Calculated properties

4H-silicon carbide, Cl substituting for C complexed with P substituting for C, 4H polytype, charge -1, spin 1/2, on the hexagonal site of C and the quasi-cubic site of C, about C1 symmetry, nucleus: Cl with 2 Si at 2.13 to 2.38 Å, part of the defect, 2.38 Å from the atom with the most spin; PBEsol on HSE06 geometries (remark: probably depends on the cell's size); ³⁵Cl nuclear quadrupole coupling constant e²qQ/h: -20.6 MHz; Voronoi spin population of the atom: 0.021 electrons
bixbyite indium(III) oxide (space group No. 206), W substituting for In complexed with a vacancy on the In sublattice, charge +1, spin 1/2, on the In site with 6 O at a mean 2.18 Å and the In site with 6 O at a mean 2.19 Å, about C1 symmetry, nucleus: In with 6 O at 2.07 to 2.30 Å, 2.3 Å from the atom with the most spin; DD-PBE0 on HSE06 geometries (remark: this charge is never the stable one); ¹¹⁵In nuclear quadrupole coupling constant: 106 MHz; Voronoi spin population of the atom: -0.006 electrons
clean AlN(10-10) surface, surface Al atom (bonded to 3 N, and to C of the adsorbate; level with the adsorbate-free surface's top heavy atom; one of 2 alike) beside adsorbed Pt(MeCp)Me3 (with a ligand detached from its metal), θ = 1.08 nm⁻²; PBEsol ΔSCF on r²SCAN+rVV10 geometries (remark: its lab check passed, but had no case like this; partly dissociated, with a bond stretched by over 18%); Al 2p3/2 relative binding energy (substrate line set to zero): 0.02 eV
gas-phase dissociative electron attachment e⁻ + Te(NH2)(NHtBu) → Te(NH2) + NHtBu⁻; ωB97M-V//ωB97X-D3(BJ) (remark: not checked against measurements); thermochemical threshold at 0 K: 1.39 eV
shorted metal/ZnO/metal structure ((0001)-oriented wurtzite film, Hf(0001) electrodes), 8-cation-plane film, A3 (hcp) Hf strained to the film's in-plane lattice, single domain; RPBE on r²SCAN+rVV10 geometries (remark: the same calculation in HSE06 missed its lab check; an interface reacted; sensitive to the k-mesh; a band edge is near the Fermi level in r2SCAN+rVV10, so carriers may spill into the film); EC − EF at the interface that the polarisation points away from: -0.29 eV; n-type SBH (polarization into the interface): -0.09 eV; depth of the valence-band maximum below the electrode Fermi level (P away from the interface): 1.20 eV; hole Schottky barrier height with polarization pointing toward the interface: 1.00 eV
amorphous InGaZnO4 slab bearing 6.9 OH per square nanometer of surface, band of the O-H stretch of OH bonded to Ga (one mode per cell) at the reacting site after the step O-H* + O-AlMe2* → (O)2AlMe* + CH4 (earlier: AlMe3 monomer binds at O-H and loses Me as CH4), 1.2 nm² surface cell; rev-vdW-DF2 (remark: such values missed their lab check in r2SCAN+rVV10; one small patch, and a learned potential made the glass; the product may have lower forms); harm. freq.: 3678 cm-1
amorphous mixed oxide of indium, gallium and zinc in the atomic proportions 2:1:3, O atom (bonded to 1 In and 3 Zn; 3.21 Å from the defect) at an O vacancy (charge 0; the missing O was bonded to 1 In and 3 Zn; nearest metals In at 1.4 Å, Zn at 1.9 Å, Zn at 2.0 Å, Zn at 2.2 Å and Zn at 3.2 Å); r2SCAN (remark: such values missed their lab check; a learned potential made the glass); ¹⁷O C_Q: 2.69 MHz; EFG tensor asymmetry: 0.42
HBr adsorbed on low-cristobalite SiO2(101) with a surface OCH3 density of 4.9 nm⁻², undissociated, 0.61 molecules/nm²; rev-vdW-DF2//r²SCAN+rVV10 (remark: not checked against measurements; distant slab atoms move, so it may depend on the cell's size; at best metastable, as a reacted form is lower in r2SCAN+rVV10); E_ads (negative for stable adsorption): -0.31 eV
In-Ga-O in the amorphous phase (In:Ga at. ratio 2:1), O atom (bonded to 3 In at 2.08 to 2.14 Å), defect-free, melt-quenched sample 4; HSE06 on r²SCAN geometries (remark: such values missed their lab check; a learned potential made the glass); ¹⁷O C_Q: 2.39 MHz
Al(C2H5) adsorbed on RuAl(110) exposing both Al and Ru atoms; optB88-vdW//rev-vdW-DF2 (remark: the same calculation in rev-vdW-DF2 missed its lab check); formation energy relative to Al(s), CH4(g) and H2(g): -0.31 eV
Ir(acac)3 adsorbed on Ir(211) precovered with 5.5 NH per nm², 1.82 nm² cell, acac: acetylacetonate; optB88-vdW//rev-vdW-DF2 (remark: the same calculation in rev-vdW-DF2 missed its lab check on clean surfaces; the layer rearranges into a higher form than its reference, and a lower one may exist; the search may have missed a lower arrangement of the layer); adsorption energy (negative values indicate binding): -1.42 eV; adsorption energy penalty vs. the clean surface (positive = weaker binding): 1.90 eV
amorphous In-Ga oxide (In:Ga = 3:1), O atom (bonded to 3 In at 2.07 to 2.14 Å) (the higher in coupling of 2 such), defect-free, quenched sample 5; r2SCAN (remark: such values missed their lab check; a learned potential made the glass); ¹⁷O C_Q: 6.17 MHz; EFG tensor asymmetry: 0.66